Simulation summary

When Cd(SCN)2 (space group Pnnm) is calculated with DFT-r2SCAN, the electronic permittivity is 3.27, the lowest optical vibration at Γ is 16 cm⁻¹ and the highest vibration at Γ, with the longitudinal shift is 2215 cm⁻¹.
We ran DFT-r2SCAN on Li2ThN2 (space group #164) and found that its electronic permittivity is 6.21, its lowest optical vibration at Γ is 217 cm⁻¹, its highest vibration at Γ, with the longitudinal shift is 669 cm⁻¹ and its mean frequency of the polar vibrations is 270 cm⁻¹.
We ran DFT-r2SCAN on SrGeF4 (space group #129) and found that its electronic permittivity is 2.82, its lowest optical vibration at Γ is -179 cm⁻¹ and its highest vibration at Γ, with the longitudinal shift is 534 cm⁻¹.
We ran DFT-r2SCAN on Ca5MgP4 (space group #6) and found that its electronic permittivity is 6.57.
We ran DFT-r2SCAN on KCuTe (space group P63/mmc) and found that its electronic permittivity is 6.52, its lowest optical vibration at Γ is 42 cm⁻¹ and its highest vibration at Γ, with the longitudinal shift is 189 cm⁻¹.
We ran DFT-HSE06 on CaBiO2Cl (space group P21/m) and found that its electronic permittivity is 3.59, its lowest optical vibration at Γ is 64 cm⁻¹ and its highest vibration at Γ, with the longitudinal shift is 632 cm⁻¹.
We ran DFT-r2SCAN on ilmenite-type zinc metasilicate (space group #148) and found that its electronic permittivity is 3.53.
When Li3VO4 (space group Pmn21) is calculated with DFT-r2SCAN, the electronic permittivity is 3.06, the lowest optical vibration at Γ is 145 cm⁻¹ and the highest vibration at Γ, with the longitudinal shift is 941 cm⁻¹.